Simulation summary

Compound, Space group, Case, Method, Calculated band gap [eV]
GaAgMg₂Ba, I4mm, cell parameters taken from BaMg₂InGa, HSE06, 0.00
ordered Sc₀.₂₅In₀.₅Al₀.₂₅N, R3̄m, biaxially strained by +1.2% in the (0001) plane, LDA, 1.76
strontium thioaluminate, I422, -, LMBJ, 4.85
BiMgO₃, R3̄, "biaxially strained by +2% in the (101̄0) plane, cell otherwise fixed", HSE06, 1.78
Hg₃STe₂, P6₃mc, -, HSE06, 0.00
TaBaO₃, Pm3̄m, cell parameters taken from BaScO₃, mBEEF, 0.00
Y₂TeSeF₂, C2/m, biaxially strained by +0.5% in the (010) plane, r2SCAN, 1.18
CdHg2ZnTeS3, Amm2, +2.25% shear strain between [010] and [001], B1WC, 0.86